Calculated properties

Within r2SCAN+rVV10, a cobalt substitutional on palladium (Co_Pd) in PdFr2Br6 (#225) (on 1 of 4 sublattice sites) (remark: doubtful) is found to have a largest local magnetic moment (spin contribution) of 0.470 μ_B.